formula, case, functional, remark, result
amorphous oxide of Ga and Zn in the atomic ratio 5:1, "Ga atom (neighbours O at 1.85, 1.85, 1.86 and 1.92 Å; nearest metal Ga at 2.81 Å; 1.89 Å from the defect) at an O vacancy (charge +2; the missing O was bonded to 3 Ga; nearest metals Ga at 1.9 Å, Ga at 2.6 Å, Ga at 2.8 Å, Ga at 3.0 Å and Ga at 3.0 Å)", HSE06 on r2SCAN geometries, such values missed their lab check; a learned potential made the glass; includes a lasting rearrangement of the glass, ⁷¹Ga NMR quadrupolar coupling parameter C_Q 24.2 MHz; quadrupolar asymmetry 0.70
amorphous oxide of In and Ga in the atomic ratio 1:5, "Ga atom (bonded to 4 O; 2.07 Å from the defect) at an O vacancy holding one H (charge +1; as H on metal; the missing O was bonded to 3 Ga; nearest metals Ga at 1.9 Å, Ga at 2.1 Å, Ga at 2.4 Å, Ga at 3.4 Å and Ga at 3.6 Å)", r2SCAN meta-GGA, such values missed their lab check; a learned potential made the glass; includes a lasting rearrangement of the glass, ⁷¹Ga NMR quadrupolar coupling parameter C_Q 14.6 MHz; quadrupolar asymmetry 0.73
amorphous oxide of Ga and Zn in the atomic ratio 2:1, "Ga atom (neighbours O at 1.85, 1.88 and 1.92 Å; H at 1.59 Å; nearest metal Ga at 3.16 Å; 1.59 Å from the defect) at an O vacancy holding one H (charge +1; as H on metal; the missing O was bonded to 2 Ga and 1 Zn; nearest metals Ga at 1.6 Å, Zn at 2.4 Å, Ga at 2.4 Å, Ga at 3.1 Å and Ga at 3.1 Å)", LAK on r2SCAN geometries, such values missed their lab check; a learned potential made the glass, ⁷¹Ga NMR quadrupolar coupling parameter C_Q 18.6 MHz; quadrupolar asymmetry 0.88
"amorphous mixed oxide of indium, gallium and zinc in the atomic proportions 1:4:1", "Ga atom (neighbours O at 1.78, 1.86 and 1.89 Å; H at 1.53 Å; nearest metal Zn at 3.21 Å; 1.53 Å from the defect) at an O vacancy holding one H (charge -1; as H on metal; the missing O was bonded to 3 Ga; nearest metals Ga at 1.6 Å, Ga at 1.7 Å, Ga at 2.1 Å, Ga at 3.4 Å and Ga at 3.5 Å)", LAK on r2SCAN geometries, "such values missed their lab check; a learned potential made the glass; metals trap two of the electrons, and in HSE06 such forms are almost never as stable as charge +1", ⁷¹Ga NMR quadrupolar coupling parameter C_Q -28.1 MHz; quadrupolar asymmetry 0.68
amorphous form of Ga2O3, "Ga atom (bonded to 4 O at 1.83 to 1.90 Å), defect-free, quenched sample 6", HSE06 on r2SCAN geometries, such values missed their lab check; a learned potential made the glass, ⁷¹Ga NMR quadrupolar coupling parameter C_Q 16.2 MHz